W₂TeO₉ (Cmmm, orthorhombic) was studied in PBE, where its maximum first-shell Te–neighbour separation r_max equals 1.931 Å.

Within rev-vdW-DF2, Tl₂SnTe₃ (C2/m, monoclinic) (-1.2% biaxial strain parallel to (001)) is found to have a maximum first-shell Te–neighbour separation r_max of 2.838 Å and a strain perpendicular to the (001) plane of 0.879 %.

Within rev-vdW-DF2, SnGe₃Se₃Te (Pm, monoclinic) (under uniaxial strain of +1.5% in the [010] direction) is found to have a maximum first-shell Te–neighbour separation r_max of 2.833 Å and a mean strain normal to the load axis of -0.562 %.

Within rev-vdW-DF2, Pd2TeSe3 (Pc) (-3% biaxial strain in the (001) plane) (remark: doubtful) is found to have a maximum first-shell Te–neighbour separation r_max of 2.795 Å.

Within PBE, Rb₂Pd₃Te₄ (Fddd, orthorhombic) (under uniaxial strain of +2% in the [100] direction) is found to have a maximum first-shell Te–neighbour separation r_max of 2.658 Å and a mean strain normal to the load axis of -0.795 %.

Within r2SCAN, BeSnCTe (I2₁2₁2₁, orthorhombic) is found to have a maximum first-shell Te–neighbour separation r_max of 2.758 Å.

W₃MoTe₈ (Pm, monoclinic) (under uniaxial strain of +1.5% in the [001] direction) was studied in PBE+D3(BJ), where its maximum first-shell Te–neighbour separation r_max equals 2.816 Å and its mean strain normal to the load axis equals -0.247 %.

Within rev-vdW-DF2, Ge₂TeSe (Pmc2₁, orthorhombic) (under uniaxial strain of -3.6% in the [100] direction) is found to have a maximum first-shell Te–neighbour separation r_max of 2.827 Å and a mean strain normal to the load axis of 1.565 %.

In₄TeSe₂S (Fmm2, orthorhombic) (-4.5% biaxial strain parallel to (001)) was studied in LDA, where its maximum first-shell Te–neighbour separation r_max equals 2.781 Å and its strain perpendicular to the (001) plane equals 3.845 %.

Within PBE, Mg₂Cd₃HgTe₆ (Cm, monoclinic) (+2% biaxial strain parallel to (100)) is found to have a maximum first-shell Te–neighbour separation r_max of 2.900 Å and a strain perpendicular to the (100) plane of -2.671 %.

Within PBE+D3(BJ), BiSb₅Te₉ (Cm, monoclinic) (+2.4% biaxial strain parallel to (001)) is found to have a maximum first-shell Te–neighbour separation r_max of 3.225 Å and a strain perpendicular to the (001) plane of -2.581 %.

VPtTe₄ (C2/m, monoclinic) (under uniaxial strain of -2.25% in the [001] direction) was studied in PBE+D3(BJ), where its maximum first-shell Te–neighbour separation r_max equals 2.709 Å and its mean strain normal to the load axis equals 0.943 %.

Within rev-vdW-DF2, WMo₃Te₈ (Pmm2, orthorhombic) (+2% biaxial strain parallel to (010)) is found to have a maximum first-shell Te–neighbour separation r_max of 2.751 Å and a strain perpendicular to the (010) plane of -1.035 %.

BiTaTe4 (Pmn21) (+0.8% biaxial strain in the (001) plane) was studied in PBE+D3(BJ), where its maximum first-shell Te–neighbour separation r_max equals 3.133 Å and its strain perpendicular to the (001) plane equals -0.831 %.

Within r2SCAN+D3(BJ), monoclinic NbTe₂ (C2/m, monoclinic) (+0.8% biaxial strain parallel to (001)) is found to have a maximum first-shell Te–neighbour separation r_max of 2.911 Å and a strain perpendicular to the (001) plane of -0.321 %.

Ru₂CTe (Pmn2₁, orthorhombic) (+0.8% biaxial strain parallel to (001)) was studied in PBE, where its maximum first-shell Te–neighbour separation r_max equals 3.068 Å and its strain perpendicular to the (001) plane equals -1.056 %.